At the r2SCAN+rVV10 level, one adsorbed antimony atom at a step with a triangular microfacet (B type) on the (111) surface of aluminum (remark: this method missed its lab check on barriers) shows an upper-terrace diffusion barrier (hopping) of 0.197 eV, a migration barrier along the step bottom, by hopping of 0.526 eV, a hopping barrier for interlayer transport down the step, measured from the upper-edge site of 0.453 eV and a Schwoebel barrier for hopping over the step edge (descent saddle less terrace saddle) of 0.080 eV.
According to TASK, a near-interface V_As in a pseudomorphic Al0.25Ga0.75As/GaAs(001) heterostructure (Al0.25Ga0.75As side of interface 1, d = 5.0 Å, NN = 1 Al + 3 Ga) (remark: one site in one model; a metastable level in HSE06; includes a wider rearrangement of the stack; not converged with the cell's size; the same calculation in HSE06 missed its lab check) has a thermodynamic charge-state transition energy (-1/-2) from the valence band top of GaAs of 1.11 eV.